Computed values

Cs5HBr3F (Cm) by DFT (r2SCAN) → mean distance from F to its 6 nearest neighbours 3.156 Å, mean distance from Br to its 6 nearest neighbours 3.596 Å